At the G0W0 from r²SCAN (with r²SCAN's spin-orbit coupling added) level, Hg5Ga2S8 (I-4m2, No. 119) shows a computed smallest direct gap from G0W0 with spin-orbit coupling of 1.60 eV and a smallest vertical gap minus band gap by single-shot GW including spin-orbit effects of 0.02 eV.